compound & space group & case & theory & volume [Å³/atom] \\
\hline
AgCu$_{2}$I$_{4}$ & P$\bar{4}$2m & at 1 GPa & GFN1-xTB (tight binding) & 31.8 \\
AlGe$_{2}$Ni$_{3}$ & P4/mmm & at 2.5 GPa & r2SCAN & 12.0 \\